Simulation summary

We ran r²SCAN on BaPbS₂ (barium lead sulfide) in Pm, No. 6 and found that its average distance from the Pb site to its 3 nearest neighbors is 2.817 Å.